{"formula": "2H-indium monoarsenide", "case": "biaxially strained by -3% in the (0001) plane", "xc": "PET-OMAD-S (machine-learned potential)", "energy relative to the unstrained cell [meV/atom]": 18.40, "mean in-plane stress, positive in tension [GPa]": -3.661}